Calculated properties

GeIn4STe6 (P-3m1) by LDA -> density of states within about 0.4 eV of the Fermi energy 0.382 states/eV per atom
Ti2Ta2Se7Te (Pm) by LDA -> density of states within about 0.4 eV of the Fermi energy 0.476 states/eV per atom
GaAs5 (Cc), at 2 GPa by r2SCAN-L -> density of states within about 0.4 eV of the Fermi energy 0.300 states/eV per atom
ReMo3S2Se4Te2 (P3m1) by r2SCAN+D3(BJ) -> density of states within about 0.4 eV of the Fermi energy 0.233 states/eV per atom
InAl5P3Sb3 (P3m1), under biaxial strain of +1.6% in the (0001) plane by PBEsol -> density of states within about 0.4 eV of the Fermi energy 0.070 states/eV per atom, E_strain 4.790 meV/atom, mean biaxial stress (tension positive) 1.886 GPa
Li3Au8 (C2/m), constrained to the Pd3Au8 lattice by LDA -> density of states within about 0.4 eV of the Fermi energy 0.258 states/eV per atom
Nb16CuPt (Cmmm) by BEEF-vdW -> density of states within about 0.4 eV of the Fermi energy 1.009 states/eV per atom
IrGa2O6 (Pnnm), +2% uniaxial strain along [100], other dimensions held by r2SCAN -> density of states within about 0.4 eV of the Fermi energy 0.464 states/eV per atom, E_strain 1.617 meV/atom, uniaxial normal stress (compression negative) 2.738 GPa
NbSi7C8 (P3m1) by revTPSS -> density of states within about 0.4 eV of the Fermi energy 0.133 states/eV per atom
Ni9GeSb2 (P4/mmm), -3% strain along [001], no Poisson relaxation by PBEsol -> density of states within about 0.4 eV of the Fermi energy 0.659 states/eV per atom, E_strain 10.17 meV/atom, uniaxial normal stress (compression negative) -9.378 GPa
Co5CuTi6 (Cmmm), constrained to the Co5CuAl6 lattice by HSE06 -> density of states within about 0.4 eV of the Fermi energy 0.545 states/eV per atom
SnSi7C3Ge5 (R3m), +0.75% [1-100]/[11-20] shear strain by GFN1-xTB (tight binding) -> density of states within about 0.4 eV of the Fermi energy 0.110 states/eV per atom
Ca3Cu3Ga6Sn2Si (C2), at 3 GPa by mBEEF -> density of states within about 0.4 eV of the Fermi energy 0.225 states/eV per atom
MgHf2Ni4Al (P312) by GAM -> density of states within about 0.4 eV of the Fermi energy 0.672 states/eV per atom
NbVIr10 (C2/m) by PBEsol -> density of states within about 0.4 eV of the Fermi energy 0.710 states/eV per atom, isotropic shear modulus μ (Hill approximation) 223.3 GPa, E_VRH 554.4 GPa, Poisson's ratio ν_H in the Hill approximation 0.241, longitudinal wave velocity of the polycrystalline aggregate 5.691 km/s, v_t (polycrystal) 3.323 km/s
La (P6_3/m) by HSE06 -> density of states within about 0.4 eV of the Fermi energy 1.396 states/eV per atom
Ni4AgSe8 (F-43m), +2.4% uniaxial strain along [111] by r2SCAN -> density of states within about 0.4 eV of the Fermi energy 0.555 states/eV per atom, E_strain 2.292 meV/atom, uniaxial normal stress (compression negative) 1.595 GPa
Fe14AlSn (Cmmm) by r2SCAN -> density of states within about 0.4 eV of the Fermi energy 0.640 states/eV per atom, electron spin polarization in an energy window around E_F -46.31 %, maximum site-projected spin moment 2.908 μB
Zr2TiV6Mn3 (Immm) by TASK -> density of states within about 0.4 eV of the Fermi energy 0.953 states/eV per atom
Ti3NbC3 (Cmcm) by revTPSS -> density of states within about 0.4 eV of the Fermi energy 0.378 states/eV per atom
Sn3Si3C8 (R3m) by PBEsol -> density of states within about 0.4 eV of the Fermi energy 0.055 states/eV per atom
LaSc5SiSe3S2 (Cm) by optB88-vdW -> density of states within about 0.4 eV of the Fermi energy 0.495 states/eV per atom
Zr5Ge3 (P6_3/mcm), external pressure of 12 GPa by r2SCAN -> density of states within about 0.4 eV of the Fermi energy 0.446 states/eV per atom
Zn2SbV3O8 (R-3m) by optPBE-vdW (remark: not the ground state) -> density of states within about 0.4 eV of the Fermi energy 0.428 states/eV per atom, electron spin polarization in an energy window around E_F 91.72 %, maximum site-projected spin moment 1.872 μB